Calculated properties

r²SCAN+rVV10 predicts that a tetragonal Cu2HgGeS4(001)/rhombohedral LaAlO3(01-12) stack has a shortest distance across the interface of 1.88 Å.
r²SCAN+rVV10 gives C2/m TaAs2(10-1) on I4/mmm Ba2ZrO4(110) a shortest distance across the interface of 1.84 Å and an interfacial dipole of 1.75 eV.